DFT results

Compound	Symmetry	Case	Method	Remark	Result
Ge–Ru pair (neutral atoms, isolated)	-	positive sign corresponds to δ+ on Ru, lowest electronic state obtained	scalar-relativistic r2SCAN	-	μ at 0.3 Å separation -2.83 D; μ at 0.35 Å separation 0.62 D; μ at 0.4 Å separation 0.48 D; μ at 0.45 Å separation 0.71 D; μ at 0.5 Å separation -0.82 D; μ at 0.6 Å separation -1.85 D
P42/nmc-phase Hf0.5Zr0.5O2 whose cation sites are 3.12% Mn and whose O sites are 1.56% vacant, the vacancies compensating the dopant	-	fully relaxed, single Zr16Hf15MnO63 SQS	DFT-HSE06	the same calculation in r2SCAN+rVV10 missed its lab check	tr(ε^S)/3 (static, relative) 63.6; lowest principal clamped static permittivity ε^S 19.3; median principal value of the static relative permittivity tensor, constant strain 78.4; greatest principal value of the static relative permittivity tensor at zero strain change 93.2
gas-phase dissociation GaMe2(CH2Ph)⁺ → GaMe(CH2Ph) + CH3⁺	-	-	ωB97M-V//ωB97X-D3(BJ)	not checked against measurements	energy of dissociation at 0 K 5.53 eV
C–Al pair (neutral atoms, isolated)	-	lowest-energy electronic solution found, vs. two non-interacting atoms	scalar-relativistic PBE0	not checked against measurements	interaction energy at a separation of 0.7 Å 81.33 eV; interaction energy at a separation of 0.8 Å 52.62 eV; interaction energy at a separation of 0.9 Å 35.06 eV; interaction energy at a separation of 1 Å 23.20 eV; interaction energy at a separation of 1.1 Å 14.79 eV; interaction energy at a separation of 1.2 Å 8.936 eV
GaN	P63mc	Si on Ga's site at the extrinsic stacking fault on (0001), charge +1	PBEsol on r2SCAN geometries	not checked against measurements	dopant segregation energy at the site closest to the fault plane, taken from the side of the polar fault with the lower dopant energy, negative values meaning segregation is favored 0.095 eV; dopant segregation energy at the most favorable site near the fault, taken from the side of the polar fault with the lower dopant energy, negative values meaning segregation is favored 0.011 eV
Ir vacancy on the Si-terminated (011) surface of MnP-type IrSi	-	without reconstruction, thermodynamically most stable termination	DFT-PBEsol	not checked against measurements; the perfect crystal would probably distort at 0 K; the crystal distorts easily, so it may depend on the cell; may not be converged with the cell's size	ΔEf^eff vs. stoichiometric bulk at 300 °C 1.54 eV
H–Cs pair (neutral atoms, isolated)	-	lowest-energy electronic solution found, vs. two non-interacting atoms	scalar-relativistic MP2	not checked against measurements	interaction energy at a separation of 0.25 Å 736.8 eV; interaction energy at a separation of 0.35 Å 349.0 eV; interaction energy at a separation of 0.4 Å 254.0 eV; interaction energy at a separation of 0.45 Å 190.6 eV; interaction energy at a separation of 0.5 Å 146.8 eV; interaction energy at a separation of 0.6 Å 91.14 eV
IGZO (InGaZnO4)	P2/m	Ga-site vacancy, Ga and Zn ordered in rows, charge 0, spin 1/2, about C1 symmetry, nucleus: O with 1 O at 1.32 Å and 2 Zn at 2.11 to 2.15 Å, 1.32 Å from the atom with the most spin	DD-PBE0 on HSE06 geometries	the state is in doubt	isotropic hyperfine parameter a for ¹⁷O -45.0 MHz; anisotropic part b of the ¹⁷O hyperfine interaction (A∥ = a_iso + 2b) -72.4 MHz; e²qQ/h for ¹⁷O -13.9 MHz; ∫(ρ↑ − ρ↓) dV over the atom's Voronoi cell 0.408 electrons
tantalum (Ta)	Im-3m	self-supporting film (orientation (110), thickness 3.98 nm), 17 ML thick	PBEsol + non-self-consistent spin-orbit coupling on rescaled r2SCAN geometries	-	DOS at EF 1.31 states/(eV atom)
α-quartz SiO2(10-10) with 7.6 vicinal silanols per nm²	-	surface O atom (bonded to Si, and to Si of the adsorbate; accepting an H bond from O; 0.2 Å below the adsorbate-free surface's top heavy atom) beside the adsorbed product of the step O-H* + SiMe3(NMe2) → O-SiMe3* + HNMe2, surface coverage 0.76 nm⁻²	PBEsol ΔSCF on r2SCAN+rVV10 geometries	its lab check passed, but had no case like this; the product may have lower forms	O 1s BE (vs. E_vac of the adsorbate-free surface, one-point calibration to experiment) 537.79 eV; ΔEB(O 1s) relative to the substrate line -0.29 eV
Si-doped polar orthorhombic (Pca2_1) HfO2 with Si on 6.25% of the cation sites and uncompensated vacancies on 1.56% of the O sites	-	fully relaxed, single Hf30Si2O63 SQS	r2SCAN+rVV10	-	effective coordination number of silicon 5.3; average length of bonds to Si 1.798 Å; effective coordination number of hafnium 6.4; average length of bonds to Hf 2.119 Å; effective coordination number of oxygen 3.1; average length of bonds to O 2.082 Å
gas-phase DI process e⁻ + NbCl5(NH3) → 2e⁻ + NbCl5⁺ + NH3	-	-	B2GP-PLYP-D3(BJ)//ωB97X-D3(BJ)	not checked against measurements	thermochemical threshold Eth(0 K) 11.25 eV